Relaxed structures from a DFT study of interstitial O at the As core of the 30° Shockley partial in GaAs (F-43m)

They can include metastable forms and reference structures, such as a clean host or a free molecule. Learned potentials proposed many of the starting structures, and made any amorphous part.

The defect in the dipole's cell (As288Ga288O), relaxed in r2SCAN:
577
Lattice="21.4436 -19.6645 0.9696 20.3312 19.6645 -0.8532 0 0 16.0337" pbc="T T T"
As 12.492 9.413 -0.367
Ga 28.724 10.225 -0.285
As 17.197 6.134 -0.186
As 24.152 6.122 -0.152
Ga 19.518 6.942 -0.152
Ga 26.458 6.937 -0.205
As 19.489 9.395 -0.165
As 26.427 9.389 -0.209
Ga 14.829 10.218 -0.237
Ga 21.806 10.208 -0.159
As 14.856 12.677 -0.208
Ga 24.115 13.478 -0.152
As 21.917 2.851 -0.069
Ga 17.264 3.683 -0.118
Ga 24.221 3.67 -0.097
As 21.806 12.662 -0.124
Ga 17.188 13.489 -0.134
As 24.135 15.932 -0.079
As 17.252 15.944 -0.049
Ga 19.583 16.778 -0.022
As 19.726 -0.417 0.075
Ga 15.208 0.414 0.071
Ga 22.028 0.399 0.051
As 17.563 -3.686 0.225
Ga 26.862 -2.856 0.238
As 12.959 -0.441 0.195
Ga 12.987 -2.904 0.312
As 31.643 -3.584 0.393
Ga 10.729 -6.299 0.479
Ga 31.623 -6.064 0.491
As 10.758 -3.888 0.492
As 8.393 -7.005 0.598
Ga 6.097 -2.9 0.716
As 6.129 -0.427 0.844
Ga 34 -2.807 0.859
Ga 3.891 0.441 0.95
As 41.225 -0.423 1.094
Ga 38.935 0.41 1.157
As 4.164 2.889 1.163
Ga 6.494 3.709 1.19
As 34.162 -0.365 1.277
As 6.619 6.162 1.337
Ga 34.489 3.747 1.504
As 34.526 6.188 1.536
Ga 8.966 6.953 1.53
As 11.416 2.84 1.567
Ga 11.325 10.257 1.611
As 32.19 2.996 1.675
As 13.689 6.143 1.708
Ga 29.908 6.996 1.671
As 29.891 9.436 1.695
As 9.569 -0.607 1.779
Ga 13.726 3.692 1.772
As 27.622 6.135 1.79
Ga 16.02 6.951 1.802
As 16.002 9.406 1.782
As 22.962 9.39 1.841
Ga 18.328 10.216 1.837
Ga 25.272 10.203 1.803
As 25.264 12.655 1.834
As 18.436 2.857 1.911
As 25.383 2.856 1.911
Ga 20.748 3.672 1.921
Ga 27.68 3.678 1.85
As 20.681 6.124 1.861
Ga 22.994 6.937 1.852
As 18.341 12.671 1.873
Ga 20.661 13.489 1.892
As 30.044 -0.408 1.956
Ga 25.522 0.403 2.011
As 20.712 15.944 1.975
Ga 23.028 16.777 1.956
As 16.277 -0.414 2.13
As 23.221 -0.42 2.052
Ga 11.73 0.448 2.118
Ga 18.576 0.408 2.079
As 18.727 -16.791 2.205
Ga 21.036 -15.958 2.168
As 21.103 -13.503 2.246
As 21.044 -3.685 2.197
Ga 16.408 -2.867 2.229
Ga 23.356 -2.87 2.195
Ga 16.497 -12.671 2.311
Ga 23.421 -12.683 2.25
As 16.503 -10.222 2.338
As 23.448 -10.226 2.285
Ga 18.81 -9.406 2.291
Ga 25.771 -9.409 2.324
As 18.79 -6.954 2.279
As 25.766 -6.953 2.304
Ga 21.101 -6.138 2.259
As 14.114 -3.698 2.329
As 28.053 -3.677 2.285
Ga 30.374 -2.821 2.32
Ga 14.155 -6.154 2.365
Ga 28.092 -6.132 2.376
Ga 9.555 -2.998 2.421
Ga 32.171 0.656 2.376
As 30.441 -10.243 2.468
Ga 11.876 -9.44 2.47
As 11.861 -6.996 2.503
As 32.793 -6.932 2.532
Ga 7.235 -6.197 2.616
As 7.25 -3.752 2.667
Ga 7.473 0.428 2.724
Ga 35.135 -6.149 2.754
As 35.191 -3.692 2.841
Ga 37.547 -2.89 2.935
As 2.837 -0.422 2.97
Ga 0.55 0.42 3.032
As 37.79 -0.437 3.143
As 7.673 2.858 3.145
Ga 35.508 0.365 3.241
Ga 10.003 3.647 3.342
As 35.615 2.855 3.458
As 10.146 6.098 3.565
Ga 33.378 6.989 3.56
As 12.492 9.405 3.645
Ga 31.083 3.848 3.689
As 31.049 6.262 3.679
Ga 12.488 6.93 3.684
Ga 28.737 10.224 3.719
As 14.922 2.851 3.823
As 28.841 2.861 3.842
As 17.19 6.127 3.823
Ga 26.465 6.948 3.799
As 19.491 9.395 3.842
As 26.432 9.399 3.797
Ga 14.826 10.221 3.774
Ga 21.809 10.211 3.849
As 14.846 12.683 3.804
As 21.918 2.853 3.935
Ga 17.25 3.672 3.889
Ga 24.221 3.671 3.909
As 24.16 6.125 3.854
Ga 19.513 6.939 3.857
As 21.819 12.669 3.883
Ga 17.179 13.489 3.88
Ga 24.133 13.49 3.856
As 24.187 15.95 3.928
Ga 22.062 0.403 4.046
Ga 28.914 0.38 3.981
As 17.235 15.944 3.972
Ga 19.563 16.775 3.992
As 19.768 -0.418 4.072
As 26.628 -0.421 4.059
Ga 15.048 0.405 4.104
As 22.177 -16.783 4.167
Ga 17.576 -15.965 4.228
Ga 24.504 -15.951 4.172
As 17.578 -3.691 4.228
As 24.531 -3.691 4.222
Ga 19.879 -2.869 4.191
As 12.718 -0.414 4.238
As 17.638 -13.506 4.297
As 24.578 -13.496 4.258
Ga 19.947 -12.684 4.26
Ga 26.908 -12.678 4.31
As 19.964 -10.227 4.292
As 26.947 -10.218 4.342
Ga 22.28 -9.41 4.286
As 15.329 -6.967 4.348
As 22.265 -6.956 4.272
Ga 17.631 -6.143 4.285
Ga 24.585 -6.143 4.294
Ga 12.934 -2.868 4.319
Ga 26.849 -2.865 4.254
As 13.049 -10.241 4.44
Ga 15.349 -9.415 4.354
As 29.297 -6.932 4.406
As 31.66 -3.584 4.399
Ga 29.282 -9.405 4.454
Ga 10.672 -6.14 4.495
Ga 31.629 -6.066 4.498
As 10.635 -3.659 4.513
As 8.384 -6.992 4.605
Ga 6.177 -2.896 4.721
O 10.561 2.501 4.668
As 6.43 -0.429 4.812
Ga 34.04 -2.845 4.851
Ga 4.098 0.417 4.933
Ga 32.255 0.651 4.86
As 41.153 -0.425 5.124
Ga 38.865 0.414 5.199
As 4.246 2.875 5.189
Ga 6.592 3.687 5.218
As 34.379 -0.432 5.271
As 6.636 6.145 5.347
Ga 34.509 3.752 5.482
As 34.533 6.192 5.543
Ga 8.974 6.928 5.544
As 32.227 2.976 5.637
Ga 11.327 10.255 5.622
As 13.682 6.122 5.727
Ga 29.902 7.004 5.71
As 29.889 9.441 5.715
Ga 13.823 3.667 5.832
Ga 27.67 3.683 5.827
As 27.616 6.138 5.798
Ga 16.014 6.944 5.81
As 16.001 9.4 5.788
As 22.96 9.386 5.849
Ga 18.328 10.211 5.844
Ga 25.269 10.196 5.813
As 25.258 12.646 5.849
As 30.244 -0.351 5.948
As 18.436 2.857 5.916
As 25.375 2.855 5.919
Ga 20.748 3.67 5.926
As 20.682 6.123 5.867
Ga 22.994 6.934 5.857
As 18.345 12.666 5.877
Ga 20.665 13.488 5.895
Ga 23.037 16.782 5.948
Ga 18.596 0.408 6.049
Ga 25.484 0.402 6.049
As 20.72 15.944 5.972
As 16.304 -0.424 6.073
As 23.194 -0.422 6.078
As 11.577 2.642 6.1
As 18.713 -16.787 6.218
Ga 21.027 -15.955 6.182
As 21.04 -3.687 6.21
Ga 16.41 -2.878 6.222
Ga 23.351 -2.872 6.206
As 21.099 -13.5 6.257
Ga 16.503 -12.668 6.317
Ga 23.418 -12.675 6.263
As 16.503 -10.219 6.35
As 23.448 -10.22 6.293
Ga 18.811 -9.405 6.302
Ga 25.774 -9.404 6.336
As 18.787 -6.953 6.292
As 25.774 -6.945 6.312
Ga 21.098 -6.139 6.271
As 14.119 -3.715 6.298
As 28.075 -3.658 6.288
Ga 30.401 -2.784 6.318
Ga 11.876 -9.446 6.444
As 11.864 -7.005 6.443
Ga 14.162 -6.167 6.352
Ga 28.103 -6.119 6.381
Ga 11.741 0.246 6.438
As 30.449 -10.259 6.484
As 32.789 -6.933 6.544
Ga 7.228 -6.215 6.635
Ga 9.527 -3.015 6.643
As 7.228 -3.776 6.716
Ga 35.13 -6.147 6.775
As 35.175 -3.689 6.876
As 2.874 -0.415 6.907
Ga 7.385 0.438 6.936
Ga 37.526 -2.878 6.955
Ga 0.583 0.421 6.986
As 37.704 -0.418 7.198
As 7.767 2.861 7.249
As 9.542 -0.63 7.287
Ga 35.408 0.445 7.331
As 35.597 2.902 7.479
As 10.153 6.092 7.6
Ga 33.37 6.992 7.567
Ga 10.12 3.623 7.747
Ga 31.083 3.726 7.674
As 31.069 6.179 7.677
Ga 12.493 6.932 7.706
As 12.495 9.406 7.653
Ga 28.721 10.22 7.731
As 28.812 2.885 7.839
As 17.198 6.131 7.832
Ga 26.457 6.934 7.811
As 26.425 9.385 7.807
Ga 14.83 10.216 7.782
As 14.856 12.676 7.809
Ga 29.002 0.441 7.913
As 14.983 2.843 7.884
As 21.914 2.851 7.945
Ga 17.288 3.68 7.916
Ga 24.219 3.669 7.918
As 24.151 6.121 7.864
Ga 19.518 6.942 7.865
As 19.491 9.395 7.852
Ga 21.807 10.208 7.858
As 21.807 12.663 7.893
Ga 17.188 13.488 7.883
Ga 24.117 13.479 7.866
As 24.142 15.933 7.939
As 26.701 -0.409 8.034
As 17.252 15.943 7.968
Ga 19.583 16.778 7.994
As 19.727 -0.417 8.089
Ga 15.248 0.399 8.101
Ga 22.028 0.399 8.065
As 22.19 -16.783 8.165
Ga 17.576 -15.959 8.244
Ga 24.518 -15.954 8.169
As 17.563 -3.688 8.239
As 24.541 -3.683 8.227
Ga 19.867 -2.868 8.201
As 17.636 -13.502 8.309
As 24.583 -13.499 8.259
Ga 19.946 -12.681 8.271
Ga 26.916 -12.691 8.321
As 19.967 -10.226 8.301
As 26.948 -10.227 8.349
Ga 22.282 -9.407 8.296
As 22.271 -6.953 8.279
Ga 17.619 -6.142 8.296
Ga 24.591 -6.137 8.3
Ga 26.861 -2.857 8.253
As 13.042 -0.555 8.293
As 13.027 -10.222 8.449
Ga 15.337 -9.415 8.363
As 15.313 -6.964 8.36
As 29.293 -6.934 8.414
As 31.642 -3.585 8.41
Ga 13.014 -2.995 8.358
Ga 29.281 -9.407 8.46
Ga 10.729 -6.318 8.497
Ga 31.622 -6.067 8.509
As 10.759 -3.912 8.512
As 8.39 -7.012 8.615
Ga 6.106 -2.899 8.736
Ga 33.999 -2.808 8.875
As 6.154 -0.423 8.861
Ga 3.912 0.443 8.972
As 41.224 -0.423 9.109
Ga 38.934 0.411 9.172
As 4.222 2.887 9.204
As 34.16 -0.365 9.292
Ga 6.584 3.689 9.251
As 6.634 6.148 9.37
Ga 34.486 3.747 9.52
As 34.524 6.189 9.552
Ga 8.976 6.942 9.566
Ga 11.328 10.256 9.63
As 32.187 2.996 9.691
As 13.692 6.129 9.737
Ga 29.907 6.993 9.688
As 29.89 9.432 9.712
As 9.585 -0.637 9.805
As 11.449 2.794 9.75
Ga 13.76 3.675 9.834
As 27.621 6.133 9.807
Ga 16.021 6.946 9.821
As 16.002 9.402 9.8
Ga 25.271 10.201 9.821
As 18.452 2.854 9.941
As 25.382 2.855 9.927
Ga 20.759 3.672 9.943
Ga 27.679 3.677 9.867
As 20.682 6.124 9.879
Ga 22.994 6.937 9.869
As 22.962 9.389 9.859
Ga 18.328 10.214 9.854
As 18.341 12.67 9.89
As 25.263 12.652 9.852
Ga 20.661 13.488 9.908
As 30.043 -0.408 9.972
Ga 25.521 0.403 10.027
As 20.711 15.943 9.99
Ga 23.027 16.775 9.971
As 23.221 -0.419 10.068
Ga 11.767 0.373 10.146
Ga 18.596 0.405 10.104
As 18.727 -16.789 10.221
Ga 21.038 -15.957 10.184
As 21.044 -3.685 10.212
Ga 23.356 -2.869 10.21
As 16.304 -0.423 10.161
As 21.103 -13.502 10.263
Ga 16.495 -12.67 10.327
Ga 23.422 -12.682 10.269
As 23.447 -10.226 10.301
Ga 18.808 -9.406 10.307
Ga 25.77 -9.41 10.341
As 18.789 -6.954 10.296
As 25.765 -6.954 10.32
Ga 21.1 -6.137 10.275
As 28.051 -3.676 10.3
Ga 16.42 -2.877 10.251
Ga 30.373 -2.82 10.336
As 16.5 -10.221 10.355
Ga 14.166 -6.189 10.393
Ga 28.091 -6.131 10.39
As 14.14 -3.745 10.371
Ga 9.56 -3.023 10.444
Ga 32.169 0.656 10.393
As 30.446 -10.249 10.495
Ga 11.876 -9.448 10.489
As 11.863 -7.007 10.523
As 32.793 -6.933 10.549
Ga 7.234 -6.204 10.634
As 7.251 -3.76 10.688
Ga 35.135 -6.149 10.771
Ga 7.493 0.413 10.76
As 35.19 -3.692 10.857
Ga 37.546 -2.89 10.95
As 2.836 -0.423 10.98
Ga 0.55 0.421 11.044
As 37.788 -0.437 11.157
As 7.795 2.831 11.25
Ga 35.506 0.366 11.256
As 35.612 2.855 11.473
Ga 10.167 3.587 11.638
As 10.16 6.074 11.6
Ga 33.378 6.987 11.579
Ga 31.082 3.847 11.706
As 31.049 6.261 11.697
Ga 12.489 6.932 11.711
As 12.493 9.407 11.662
Ga 28.737 10.222 11.737
As 17.192 6.125 11.843
Ga 26.466 6.947 11.817
As 26.432 9.398 11.814
Ga 14.826 10.221 11.791
As 14.847 12.683 11.82
As 14.94 2.849 11.873
As 28.84 2.861 11.859
Ga 17.264 3.671 11.918
Ga 24.226 3.671 11.928
As 24.161 6.125 11.871
Ga 19.515 6.939 11.875
As 19.491 9.394 11.86
Ga 21.808 10.21 11.867
As 21.817 12.667 11.9
Ga 17.179 13.488 11.896
Ga 24.131 13.487 11.873
As 24.181 15.946 11.944
Ga 28.913 0.38 11.998
As 21.926 2.853 11.956
As 17.233 15.944 11.988
Ga 19.561 16.774 12.007
As 19.778 -0.42 12.097
As 26.627 -0.421 12.075
Ga 15.065 0.404 12.124
Ga 22.07 0.403 12.067
As 22.18 -16.782 12.179
Ga 17.571 -15.964 12.241
Ga 24.509 -15.95 12.184
As 24.53 -3.689 12.237
Ga 19.885 -2.872 12.212
As 17.636 -13.505 12.313
As 24.579 -13.495 12.274
Ga 19.945 -12.682 12.275
Ga 26.911 -12.68 12.332
As 19.962 -10.226 12.308
Ga 22.278 -9.408 12.301
As 22.264 -6.954 12.288
Ga 17.634 -6.146 12.306
Ga 24.584 -6.141 12.308
As 17.585 -3.694 12.252
Ga 12.946 -2.896 12.343
Ga 26.848 -2.864 12.269
As 12.743 -0.446 12.26
As 26.946 -10.218 12.358
Ga 15.352 -9.423 12.378
As 15.335 -6.978 12.38
As 29.296 -6.926 12.421
As 31.66 -3.582 12.414
As 13.049 -10.244 12.46
Ga 29.279 -9.397 12.469
Ga 10.673 -6.148 12.514
Ga 31.628 -6.064 12.513
As 10.64 -3.669 12.535
As 8.385 -6.995 12.623
Ga 6.169 -2.902 12.738
As 6.413 -0.437 12.828
Ga 34.04 -2.844 12.868
Ga 4.087 0.418 12.945
Ga 32.255 0.651 12.876
As 41.15 -0.425 13.136
Ga 38.862 0.414 13.213
As 4.239 2.876 13.201
Ga 6.586 3.683 13.245
As 34.379 -0.431 13.288
As 6.639 6.145 13.363
Ga 34.509 3.751 13.499
As 34.534 6.191 13.561
Ga 8.978 6.943 13.557
Ga 11.325 10.262 13.635
As 11.386 2.778 13.705
As 32.227 2.975 13.654
As 13.676 6.114 13.746
Ga 29.903 7.005 13.728
As 29.89 9.442 13.733
Ga 13.722 3.651 13.832
Ga 27.673 3.683 13.846
As 27.617 6.139 13.816
Ga 16.009 6.936 13.829
As 15.997 9.395 13.805
Ga 25.27 10.198 13.83
As 18.446 2.856 13.938
As 25.379 2.855 13.939
Ga 20.756 3.671 13.947
As 20.684 6.123 13.885
Ga 22.996 6.935 13.874
As 22.961 9.387 13.867
Ga 18.325 10.208 13.86
As 25.258 12.648 13.866
As 18.342 12.664 13.894
Ga 20.662 13.486 13.911
As 30.244 -0.351 13.965
As 20.715 15.942 13.988
Ga 23.03 16.78 13.963
As 16.305 -0.423 14.098
As 23.198 -0.423 14.099
Ga 18.597 0.407 14.07
Ga 25.487 0.402 14.068
As 18.706 -16.787 14.229
Ga 21.017 -15.954 14.188
As 21.044 -3.688 14.23
Ga 16.413 -2.875 14.241
Ga 23.354 -2.872 14.225
As 21.096 -13.498 14.27
Ga 16.503 -12.671 14.336
Ga 23.414 -12.671 14.275
As 23.446 -10.216 14.307
Ga 18.812 -9.406 14.321
Ga 25.771 -9.398 14.348
As 18.79 -6.954 14.313
As 25.773 -6.941 14.326
Ga 21.1 -6.14 14.29
As 14.121 -3.709 14.329
As 28.075 -3.654 14.304
Ga 30.402 -2.783 14.334
Ga 11.629 0.386 14.325
As 16.505 -10.223 14.373
Ga 14.162 -6.163 14.378
Ga 28.102 -6.114 14.396
As 30.446 -10.248 14.496
Ga 11.877 -9.445 14.463
As 11.866 -7.004 14.465
As 32.789 -6.929 14.559
Ga 7.229 -6.213 14.651
As 7.227 -3.772 14.732
Ga 9.524 -3.002 14.656
Ga 35.13 -6.145 14.791
As 35.175 -3.687 14.893
As 2.862 -0.418 14.918
Ga 37.526 -2.878 14.972
Ga 0.574 0.42 14.999
Ga 7.345 0.441 14.955
As 37.706 -0.418 15.215
As 9.512 -0.606 15.286
Ga 35.41 0.444 15.348
As 7.737 2.866 15.27
As 35.598 2.901 15.496
Ga 10.132 3.62 15.579
As 10.144 6.097 15.599
Ga 33.371 6.993 15.585
Ga 31.085 3.727 15.692
As 31.07 6.18 15.695
Ga 12.481 6.941 15.712
Ga 29.003 0.441 15.931
As 14.953 2.853 15.867
As 28.814 2.885 15.857
As 26.703 -0.409 16.053
As 22.169 -16.783 16.171
Ga 24.486 -15.947 16.166
As 24.543 -3.683 16.246
Ga 19.867 -2.868 16.219
Ga 17.576 -15.961 16.261
As 17.638 -13.504 16.327
As 24.578 -13.493 16.269
Ga 19.947 -12.683 16.287
Ga 26.909 -12.677 16.325
As 19.969 -10.227 16.318
Ga 22.283 -9.408 16.313
As 22.273 -6.953 16.298
Ga 17.62 -6.14 16.314
Ga 24.592 -6.137 16.317
As 26.944 -10.216 16.36
Ga 15.337 -9.412 16.383
As 15.313 -6.959 16.383
As 29.292 -6.927 16.429
As 13.028 -10.222 16.468
Ga 29.277 -9.398 16.471
